Computed values

| Crystal | Symmetry | Method | Computed bandgap energy [eV] | measured |
|---|---|---|---|---|
| GaInAg2S4 | I-4, #82 | HSE06+D3 | 1.9 | - |
| ordered W0.125Mo0.875 | Im-3m, #229 | DFT (r2SCAN) | 0.0 | - |
| Bi6O8Te | R-3, #148 | hybrid DFT (HSE06) | 2.6 | - |
| Y2Ba2O5 | C2/m, #12 | G0W0 with spin-orbit coupling | 4.8 | - |
| Zn3K2SiP4 | Ibam, #72 | hybrid DFT (HSE06) | 1.6 | - |
| cesium telluride | Pnma, #62 | hybrid DFT (HSE06) | 2.6 | band gap = 3.3 eV |
| BiPbPd2 | Cm, #8 | DFT (r2SCAN) | 0.0 | - |
| In7SbSe20 | Cm, #8 | hybrid DFT (HSE06) | 1.3 | - |